First-principles data

Q: What does r2SCAN on HSE06 geometries give for an interstitial rhodium atom in diamond cubic silicon (charge 0, spin 1/2, about C2v symmetry, nucleus: Rh with 10 Si at 2.41 to 2.89 Å, part of the defect and with the most spin) (remark: transition-metal guests' couplings missed their lab check; sensitive to the k-mesh; the orbital term is left out, and may be large)?
A: The isotropic ¹⁰³Rh hyperfine coupling a is 32.9 MHz and the axial ¹⁰³Rh hyperfine coupling b (A∥ = a + 2b) is 10.3 MHz.